[DFT-r2SCAN] Fe8Mo3Nb [P3m1]: field gradient Vzz (Nb) = -0.19 ×10²¹ V/m², field gradient's asymmetry (Nb) = 0.00, quadrupole coupling size (Nb) = 1.47 MHz, highest NQR line (Nb) = 0.245 MHz
[DFT-HSE06] Ca2SiS4 [P21/m]: calculated least direct gap = 3.85 eV, calculated band gap with spin-orbit coupling = 3.54 eV